First-principles data

At the r2SCAN molecular dynamics level, one impact of a neutral 50 eV Ar atom on adsorbate-free buckled-dimer Si(100)-p(2×2) surface (incident at 75° from the normal, on a line that passes 0.90 Å from Si at the top and 1.96 Å from Si 0.7 Å below the top, slab at 0 K, depths below the host's highest atom, negative above it) (remark: one trajectory, not a mean) shows a ΔE_pot(t = 26 fs) of 0.25 eV, a ΔE_pot(t = 30.2 fs) of 0.16 eV, a ΔE_pot(t = 51.2 fs) of 1.51 eV, a ΔE_pot(t = 61.8 fs) of 9.50 eV, a ΔE_pot(t = 69.6 fs) of 4.51 eV and a ΔE_pot(t = 88.8 fs) of 3.85 eV.